Simulation summary

amorphous solid Ru₃₀W₄₅C₂₅, melt-and-quench method by PBEsol (remark: a learned potential made the glass) => minimum C–C nearest-neighbour separation 2.39 Å, minimum C–Ru nearest-neighbour separation 1.93 Å, minimum C–W nearest-neighbour separation 1.99 Å, minimum Ru–Ru nearest-neighbour separation 2.49 Å, minimum Ru–W nearest-neighbour separation 2.43 Å, minimum W–W nearest-neighbour separation 2.55 Å